## GeSiS2Se2 (P1)
HSE06@PBE results
calculated widest gap near the Fermi level: 2.666 eV
calculated gap between filled and empty levels: 2.666 eV

## GeSi3Sn4 (No. 6)
LDA results
density of states within about 0.4 eV of the Fermi level: 0.114 states/eV per atom

## Ba2TiRuO6 (P4/mmm)
PBE results
spin polarisation near the Fermi level: 4.62 %

## ThRu2Ge2 (I4/mmm), (100) surface, 4.2 Å film
r²SCAN results
work function: 4.41 eV